[r2SCAN+rVV10] amorphous carbon-doped silicon oxide (SiCOH) with a methyl/Si molar ratio of one third (represented by Si₃₀C₁₀O₅₅H₃₀), one N2 molecule, diffusion bottleneck in a single cell, its center 1.34 Å from the closest atom of the guest-free glass, closest contact d(N–H) = 2.47 Å (remark: the glass is a bond-switching model): distance covered in the barrier-crossing hop = 5.3 angstrom, maximum host-atom displacement between the endpoints of the migration step = 1.1 angstrom, activation energy for that single hop out of the shallower well (coarser computational settings) = 0.06 eV, migration energy E_m for that individual jump from its deeper side, computed with coarser settings = 0.68 eV
[HSE06 on r2SCAN geometries] SiC [P63mc], recoiling Si atom, 4H polytype, on one of the polytype's inequivalent sites, bonded to 4 C, 192-atom cell at 0 K, kicked about 3° off [10-10], 17° from pointing at a bonded neighbour, on a line that passes 0.5 Å from the C atom 1.8 Å ahead, one trajectory after a recoil of 24.8 eV (remark: not checked against measurements): trajectory's peak potential energy above that of the defect-free crystal = 21.86 eV
[rev-vdW-DF2] Ni in place of one Al atom in the top plane of the Al-terminated Al3Ta(110) surface: vertical offset of Ni above the highest atoms of the clean substrate = -0.24 angstrom, off-centre displacement of the nickel atom = 0.24 angstrom, Ni–Al NN distance = 2.36 angstrom, Ni–Ta NN distance = 2.77 angstrom, q_Bader(Ni) = -1.33 e, maximum displacement of the host atoms = 0.17 angstrom
[ωB97X-D3(BJ)] the transition state of the gas-phase ligand exchange SiH2Cl2 + AlH3 → SiH3Cl + AlH2Cl, singlet path: length of the forming Al–Cl bond = 2.23 angstrom, MBO(Al···Cl) for the bond being formed = 0.71
[ωB97M-V/SMD//B3LYP-D4] Ge–H bond oxidation in Ge(GeH₃)₂F-H (Ge cluster model) by aqueous HO₂⁻, reactants plus 3 explicit H2O, etchant conc. 1 M, multistep oxidative route (remark: this method missed its lab check; the change with temperature is unreliable; probably too high, as this functional overestimates saddles with a long O-O bond; ωB97M-V's barriers for Ge and SiGe are far above those from measured etch rates): Gibbs free energy of activation ΔG‡ at 80 °C for the greatest climb from the reactants or any previously reached minimum = 121.6 kJ/mol, log10 of the per-bond transition state theory rate in s⁻¹ at 80 °C in 1 M etchant = -5.1
[r2SCAN-D4//ωB97X-D3(BJ)] gaseous Se(SiH3)Cl, name: chloro(silyl)selenium (remark: not checked against measurements): vertical IP = 9.05 eV, first adiabatic ionization energy = 8.84 eV, vertical electron affinity = 0.71 eV, adiabatic electron affinity (AEA) = 2.11 eV, vertical detachment energy of the anion = 3.47 eV
[r2SCAN-D4/SMD//B3LYP-D4 with 12 explicit outer waters] complexation of aqueous [RuF(OH)₃(H₂O)₂] by HF to form [RuF₂(OH)₂(H₂O)₂] with loss of H₂O (remark: not checked against measurements, and ωB97M-V/SMD's mean absolute error on binding constants is 1.8 log units): logarithmic equilibrium constant log K at 25 °C = 0.2
[r2SCAN+rVV10] clean (0001) surface of ruthenium, reaction [C4H9S]* + HfCp(OMe)3 → OMe* + [C4H9S]Hf(C5H5)(OMe)2 (HfCp(OMe)3 = (cyclopentadienyl)trimethoxohafnium) at a full inhibitor layer of butanethiol (bound by BuSH → C4H9S* + ½ H2; 5.7 per nm²), less one molecule per cell,, 1.57 nm² periodic slab model (remark: not checked against measurements; from a constrained structure, not a true saddle; the true top may be higher): ΔE‡ relative to the separated reactants = 2.06 eV, E_TS − E_IS, with the adsorbed state as initial state (IS) = 2.79 eV
[r2SCAN+rVV10] hydroxylated monoclinic HfO2(-111), with 2.3 terminal OH and 2.3 bridging OH per nm², C atom (in C7H9Ru; bonded to 2 H and 2 C) of the adsorbed product of the step O-H* + Ru(EtCp)2 → O-Ru(EtCp)* + EtCpH, coverage 0.76 per nm² (remark: the product may have lower forms): shortest C-H bond distance = 1.09 angstrom, largest bond length d(C–H) = 1.10 angstrom, minimum bond distance r_min(C–C) = 1.50 angstrom, longest C–C bond length = 1.52 angstrom, height above the topmost non-hydrogen atom of the adsorbate-free surface = 2.6 angstrom
[ωB97M-V//ωB97X-D3(BJ)] gas-phase dissociative ionization e⁻ + SiMe2F(NHSiMe3) → SiMe2(NHSiMe3)⁺ + F + 2 e⁻ (remark: not checked against measurements): thermodynamic threshold (T = 0 K) = 12.29 eV
[a collision-limit estimate on PBE0-D3(BJ)] gas-phase reaction AlH3(CO) → AlH3 + CO (remark: not checked against measurements): common logarithm of an upper bound on the high-pressure-limit rate constant in s⁻¹ at 200 °C = 10.2, common logarithm of an upper bound on the high-pressure-limit rate constant in s⁻¹ at 300 °C = 11.2, common logarithm of an upper bound on the high-pressure-limit rate constant in s⁻¹ at 400 °C = 11.9
[optB88-vdW//r2SCAN+rVV10] amorphous SiO₂ slab with a coverage of 4.1 OH nm⁻², holding the O-Ru(PhEt)(Et-chd·H)* complex from addition of Ru(PhEt)(Et-chd) to O-H*, reaction Ru(PhEt)(Et-chd·H)* + H2 → Ru(Et-chd·H)(H2)* + PhEt, 1.45 nm² periodic slab model (remark: not checked against measurements; one patch of a glass that a learned potential made; the precursor's own reaction is doubtful; the slab has a lower form): net reaction energy with reactants and products at infinite separation = 1.58 eV
[RPBE on r2SCAN+rVV10 geometries] isolated Ni atom on suspended defect-free single-layer 2H-WSe₂, strained 2% biaxially in tension (remark: the same calculation in r2SCAN+rVV10 missed its lab check): E_bind at the most favourable binding site, free-atom reference, positive when bound = 2.04 eV, saddle-point energy for passing through, measured from the free-atom limit = -0.96 eV
[HSE06 ΔSCF] Si3N4 on the polar faces of Al0.25Ga0.75N, N atom (bonded to 3 Si at 1.65 to 1.76 Å; 3.0 Å from the defect's centre; 5.5 Å into the amorphous Si3N4 from the interface at the metal face (0001) of Al0.25Ga0.75N) at an N vacancy (charge +1; 3.4 Å into the amorphous Si3N4 from the interface at the metal face (0001) of Al0.25Ga0.75N) in a stack (remark: atoms' shifts narrowly missed their lab check; one small model of the interface): change in the same atom's N 1s binding energy on introducing the defect = 0.07 eV
[r2SCAN+rVV10] bare CoSi2(111), ending in a Si-Co-Si trilayer, S atom (in SH; bonded to H, and to Si and Co of the surface) of reacted H2S (split into SH (on Co and Si) and H (on Co)), coverage 0.91 per nm² (remark: other products may be lower): S–H bond length = 1.36 angstrom, length of the S-Si bond to the substrate = 2.21 angstrom, length of the S-Co bond to the substrate = 2.31 angstrom, height above the topmost non-hydrogen atom of the adsorbate-free surface = 1.7 angstrom
[rev-vdW-DF2] an adlayer of N(CH3)2 on Al/Rh-terminated RhAl(110), 1.01 nm² cell (remark: the surface itself rearranges; a forced packing, past saturation): Φ(θ = 6.9 nm⁻²) = 3.68 eV, average QTAIM (Bader) charge per adsorbate at 6.9 nm⁻² = -0.72 e